dried a-SiO₂ with strained, exposed Si atoms and 1.4 free OH groups per nm², C atom (bonded to 3 H and C) of intact adsorbed BuPO3H2, 0.69 nm⁻² coverage by r2SCAN ΔSCF on r2SCAN+rVV10 geometries (remark: not checked against measurements; one small patch, and a learned potential made the glass; the surface is metastable, as it has a lower form; at best metastable, as a reacted form is lower) → core-level C 1s binding-energy shift (relative to C bonded to 3 H and C in gaseous BuPO3H2) 0.21 eV, initial-state part of the C 1s shift (relative to C bonded to 3 H and C in gaseous BuPO3H2) 0.72 eV, final-state (screening) part of the C 1s shift (relative to C bonded to 3 H and C in gaseous BuPO3H2) -0.51 eV
bare, unpassivated (110) RuAl, C atom (bonded to H and 2 C) of intact adsorbed aniline, 1.00 nm⁻² coverage by PBEsol ΔSCF on r2SCAN+rVV10 geometries (remark: not checked against measurements) → core-level C 1s binding-energy shift (relative to C bonded to H and 2 C in gaseous aniline, 1.39 and 1.40 Å from its heavy neighbours, after adding the adsorbate-free surface's work function) -0.75 eV